## ZnEt2 adsorbed on α-cristobalite SiO2(101) with 2.4 OSiMe3 and 2.4 OH per nm², not dissociated, surface concentration 0.61E14 cm-2
CCSD(T)-corrected RPA+rSE//r²SCAN+rVV10 results
remark: not checked against measurements; the cluster correction is less sure than usual; distant slab atoms move, so it may depend on the cell's size; one of several forms of this termination
E_ads (negative for stable adsorption): -0.79 eV

## SO2(ads) on freestanding ML-MoS2, not dissociated, surface concentration 0.72E14 cm-2
r²SCAN+rVV10 results
remark: not checked against measurements
E_ads (negative for stable adsorption): -0.24 eV

## HF on clean amorphous HfO2, not dissociated, surface concentration 0.84E14 cm-2
ωB97M-V//r²SCAN+rVV10 results
remark: not checked against measurements; one small patch, and a learned potential made the glass; at best metastable, as a reacted form is lower in r2SCAN+rVV10
E_ads (negative for stable adsorption): -0.79 eV

## SiHMe3 adsorbed on bare amorphous InGaZnO4, coverage 0.86 per nm², intact
r²SCAN+rVV10 results
remark: not checked against measurements; one small patch, and a learned potential made the glass; at best metastable, as a reacted form is lower in r2SCAN+rVV10
E_ads (negative for stable adsorption): -1.10 eV

## SiI4 adsorbed on bare Ge(100), with buckled dimers (p(2×2)), coverage 0.78 per nm², intact
r²SCAN+rVV10 results
remark: this method missed its lab check; partly dissociated, with a bond stretched by over 18%; at best metastable, as a reacted form is lower in r2SCAN+rVV10
E_ads (negative for stable adsorption): -1.75 eV

## SiHMe3 adsorbed on Si(110), with one H on each top Si atom, coverage 0.80 per nm², intact
ωB97M-V//r²SCAN+rVV10 results
remark: not checked against measurements
E_ads (negative for stable adsorption): -0.33 eV

## SiMe3(OMe) adsorbed on bare RuAl(110), not dissociated, surface concentration 1.00E14 cm-2
r²SCAN+rVV10 results
remark: this method missed its lab check; at best metastable, as a reacted form is lower in r2SCAN+rVV10
E_ads (negative for stable adsorption): -1.04 eV

## PF3 adsorbed on O-precovered Rh(111) with 6.0 O atoms per nm², simulation cell of 1.01 nm² in the surface plane
rev-vdW-DF2 results
remark: this method missed its lab check on clean surfaces
adsorption energy (negative values indicate binding): -1.74 eV
change in adsorbate binding energy from the clean surface (positive = weakened, negative = strengthened): 0.07 eV

## Cu(hfac)(vtms) adsorbed on Al-terminated θ-CuAl2(001) precovered with 21.9 Cu per nm², 1.83 nm² cell, hfac: hexafluoroacetylacetonate, vtms: vinyltrimethylsilane, SiC5H12
optB88-vdW//rev-vdW-DF2 results
remark: the same calculation in rev-vdW-DF2 missed its lab check on clean surfaces; the surface itself rearranges; the layer rearranges into a lower form than its reference; it may split as it lands; the layer is metastable
adsorption energy (negative values indicate binding): -2.33 eV

## AlCl3/α-Al2O3(1-102) (clean surface), not dissociated, surface concentration 0.82E14 cm-2
HSE06-D3//r²SCAN+rVV10 results
remark: not checked against measurements; counts from the monomer, though the vapour can be largely dimers
E_ads (negative for stable adsorption): -3.92 eV

## O3 adsorbate on hydroxylated hexagonal wurtzite ZnO(10-10) with surface densities of 3.0 nm⁻² terminal OH, 3.0 nm⁻² bridging OH and 3.0 nm⁻² H2O, not dissociated, surface concentration 0.75E14 cm-2
r²SCAN+rVV10 results
remark: not checked against measurements; the gap nearly closes, so it's sensitive to the cell and method
E_ads (negative for stable adsorption): -0.46 eV

## CH4* on Ir(111)
rev-vdW-DF2 results
remark: this method missed its lab check
adsorption energy (negative values indicate binding): -0.14 eV

## SF4 on an initially clean (110) surface of NiAl, not dissociated, surface concentration 1.08E14 cm-2
rev-vdW-DF2 results
remark: the same calculation in r2SCAN+rVV10 missed its lab check; at best metastable, as a reacted form is lower in r2SCAN+rVV10
E_ads (negative for stable adsorption): -0.29 eV

## HfCl4 adsorbed on GaN(0001) with OH on 3/4 of the top Ga atoms and H2O on the remaining 1/4, not dissociated, surface concentration 0.95E14 cm-2
HSE06-D3//r²SCAN+rVV10 results
remark: not checked against measurements; the slab has an unscreened polarization field; the surface is metastable, as it has a lower form; a bond of the surface opens
E_ads (negative for stable adsorption): -2.41 eV

## Mo(CO)6(ads) on β-Mo2N(001) (Mo/N-term.)
r²SCAN+rVV10//rev-vdW-DF2 results
remark: the same calculation in rev-vdW-DF2 missed its lab check
adsorption energy (negative values indicate binding): -4.10 eV
E_f (vs. Mo(s), CH4(g), H2O(g), H2(g)): 9.06 eV

## Hf(NEtMe)4 adsorbed on Ru(0001), with a full layer of H in fcc hollows, not dissociated, surface concentration 0.63E14 cm-2
r²SCAN+rVV10 results
remark: not checked against measurements; at best metastable, as a reacted form is lower in r2SCAN+rVV10
E_ads (negative for stable adsorption): -1.17 eV